First-principles data

Sc4RuRh2Sn (space group R-3m), neutral Sc-on-Ru antisite, 32-atom cell, from the pure elements / rMS-RPBEl (remark: doubtful: it includes the strain energy of another functional's geometry) / defect formation energy: 2.41 eV
Hf3Zr3TaN8 (space group R-3m), neutral N vacancy (5-fold site), 30-atom cell, from the pure elements / DFT-PBEsol / defect formation energy: 3.29 eV
Hf3Ni4Si2 (space group No. 157), neutral missing Hf atom, 27-atom host supercell, chemical potentials taken from the elemental phases / DFT-PBEsol / defect formation energy: 3.68 eV
CaPtSn (space group No. 157), neutral interstitial C, 27-atom host supercell, chemical potentials taken from the elemental phases / DFT (r2SCAN) / defect formation energy: 2.45 eV
CuAl2O4 spinel, neutral missing Cu atom, 28-atom host supercell, chemical potentials taken from the elemental phases / AM05 (remark: doubtful: it includes the strain energy of another functional's geometry) / defect formation energy: 3.17 eV
La7Ir3 (space group P63mc), neutral Ir-on-La antisite (site 3 of 3), 40-atom cell, La-rich / hybrid DFT (HSE06) (remark: doubtful: it includes the strain energy of another functional's geometry) / defect formation energy: 2.79 eV
Mg5Zn (space group No. 123), neutral missing Mg atom (site 2 of 3), 54-atom cell, Zn-rich growth conditions / DFT-PBEsol (remark: doubtful) / defect formation energy: 0.94 eV
Sc6PtSe2 (space group No. 189), neutral missing Sc atom (11-fold site), 27-atom host supercell, chemical potentials taken from the elemental phases / DFT (r2SCAN) / defect formation energy: 0.98 eV
Sr2Ag4In3Al (space group No. 115), neutral missing Sr atom, 30-atom host supercell, chemical potentials taken from the elemental phases / DFT-PBEsol / defect formation energy: 3.03 eV
SnGe9Si2 (space group No. 8), neutral Sn on the Si site (site 2 of 2), 36-atom host supercell, chemical potentials taken from the elemental phases / hybrid DFT (HSE06) (remark: doubtful: it includes the strain energy of another functional's geometry) / defect formation energy: 0.30 eV
MgIr3 (space group No. 139), neutral missing Mg atom, 32-atom cell, Ir-rich growth conditions / DFT-PBEsol / defect formation energy: 2.23 eV
BaLa8Ir4 (space group No. 2), neutral missing Ir atom (site 1 of 2), 26-atom host supercell, chemical potentials taken from the elemental phases / hybrid DFT (HSE06) (remark: doubtful: it includes the strain energy of another functional's geometry) / defect formation energy: 2.35 eV
Zr2Ti3NbN6 (space group No. 6), neutral missing Ti atom (site 3 of 3), 24-atom host supercell, chemical potentials taken from the elemental phases / WC (remark: doubtful: it includes the strain energy of another functional's geometry) / defect formation energy: 4.05 eV
HfZr2TiO8 (space group No. 12), neutral Hf on the Zr site, 36-atom host supercell, chemical potentials taken from the elemental phases / SevenNet-l3i5 (machine-learned potential) / defect formation energy: -0.74 eV
Ga6AlN7 (space group No. 8), neutral N interstitial, 28-atom host supercell, chemical potentials taken from the elemental phases / hybrid DFT (HSE06) (remark: doubtful: it includes the strain energy of another functional's geometry) / defect formation energy: 4.74 eV
SrPb3Ti4O12 (space group No. 38), neutral O interstitial, 40-atom host supercell, chemical potentials taken from the elemental phases / r²SCAN+rVV10 / defect formation energy: 1.60 eV
LaRhPdSi2 (space group No. 119), neutral Rh on the Si site, 25-atom host supercell, chemical potentials taken from the elemental phases / r²SCAN+SOC (remark: doubtful: it includes the strain energy of another functional's geometry) / defect formation energy: 0.76 eV
Y2IrNiB2N2 (space group P-4m2), neutral Ir vacancy, 32-atom cell, from the pure elements / DFT-PBEsol / defect formation energy: 3.30 eV
Hf3SSeTe4 (space group No. 156), neutral missing Hf atom (next to 3 S), 36-atom host supercell, chemical potentials taken from the elemental phases / PET-OMat-S (machine-learned potential) (remark: doubtful: it includes the strain energy of another functional's geometry) / defect formation energy: 4.21 eV
Sc2Mn2CSi2 (space group I4/mmm), neutral Sc interstitial, 35-atom cell, from the pure elements / SevenNet-l3i5 (machine-learned potential) / defect formation energy: 2.90 eV
Co2AuS4 (space group No. 141), neutral missing S atom, 28-atom host supercell, chemical potentials taken from the elemental phases / hybrid DFT (HSE06) (remark: doubtful: it includes the strain energy of another functional's geometry) / defect formation energy: 1.66 eV
Cu7BiO12 (space group No. 204), neutral missing Cu atom (6-fold site), 40-atom host supercell, chemical potentials taken from the elemental phases / DFT (r2SCAN) (remark: doubtful) / defect formation energy: 3.58 eV
CaPt3B (space group P-6m2), neutral N interstitial, 30-atom cell, from the pure elements / mBEEF (remark: doubtful: it includes the strain energy of another functional's geometry) / defect formation energy: 1.89 eV
Mg2ZnBN3 (space group No. 194), neutral missing B atom, 42-atom host supercell, chemical potentials taken from the elemental phases / DFT (r2SCAN) / defect formation energy: 5.94 eV